{"formula": "gas-phase dissociative ionization e⁻ + BH2(OEt) → BH2 + OEt⁺ (rearranged) + 2 e⁻", "xc": "PBE0-D3(BJ)//ωB97X-D3(BJ)", "remark": "not checked against measurements", "thermochemical onset at 0 K [eV]": 12.18}
{"formula": "the gas-phase dissociative electron attachment e⁻ + Ta(NtBu)(NMe2) → Ta(NMe2)⁻ + NtBu", "xc": "B2GP-PLYP-D3(BJ)//ωB97X-D3(BJ)", "remark": "not checked against measurements", "thermochemical onset at 0 K [eV]": 6.20}